Nb4W2Mo3 (P-3m1), substitutional Hf on the Nb site (14-fold site), substituted fraction x = 1/16 / r²SCAN+D3(BJ)-ATM / substitutional energy 0.32 eV
Mg3ZnGe2Si2O12 (P1) / DFT-PBEsol / average electron effective mass 0.39 m0